Computed values

- In4BiTe3 [I4/mmm], neutral Te-on-Bi antisite, 32-atom cell: HSE06 density of states N(E) averaged over approximately E$_F$ ± 0.4 eV 0.341 states/eV per atom
- Mg3Y3PtAgAl [P-6]: r2SCAN density of states N(E) averaged over approximately E$_F$ ± 0.4 eV 0.642 states/eV per atom
- Cu3AsSe4 [P-43m], P substituting for Se, 25% P: r2SCAN density of states N(E) averaged over approximately E$_F$ ± 0.4 eV 0.445 states/eV per atom
- Ba2NiO4 [I4/mmm]: HSE06 density of states N(E) averaged over approximately E$_F$ ± 0.4 eV 0.390 states/eV per atom
- L10 RhV: SOGGA density of states N(E) averaged over approximately E$_F$ ± 0.4 eV 1.103 states/eV per atom
- L12 Al$_3$Ti: PBEsol density of states N(E) averaged over approximately E$_F$ ± 0.4 eV 0.565 states/eV per atom
- AlS$_3$Y$_4$ [Cmmm, No. 65], In atom occupying an Al lattice site, 1 out of 4: HSE06 density of states N(E) averaged over approximately E$_F$ ± 0.4 eV 0.300 states/eV per atom
- Ba$_5$O$_{14}$V$_5$ [P$\bar{3}$m1, No. 164], Rh atom occupying a vanadium lattice site (site 1 of 3), 1 out of 5: LDA density of states N(E) averaged over approximately E$_F$ ± 0.4 eV 0.336 states/eV per atom, spin polarisation near the Fermi level 42.01 %, total spin moment m$_s$ of the cell 5.115 μ_B, largest local spin magnetic moment μ$_{spin}$ 1.714 μ_B